Calculated properties

Crystal & Space group & System & Theory & Emission linewidth at room temperature for electron capture by the 0 charge state [eV] \\
\hline
AgLaSrSe2S & Cmcm, #63 & vacant Ag site (Va_Ag) & r²SCAN+rVV10 with HSE06 band edges & 0.46 \\